Compound  Case  Method  Remark  Quadrupole coupling C_Q of ¹¹⁵In [MHz]
amorphous indium-zinc oxide (5:1 In:Zn)  In atom (bonded to 5 O at 2.08 to 2.20 Å), defect-free, quenched sample 6  HSE06 on r2SCAN geometries  such values missed their lab check, which had only other elements; a learned potential made the glass  232
amorphous indium-zinc oxide (2:1 In:Zn)  In atom (bonded to 5 O at 2.10 to 2.17 Å), defect-free, quenched sample 5  HSE06 on r2SCAN geometries  such values missed their lab check, which had only other elements; a learned potential made the glass; the sign means little, as η is near 1  221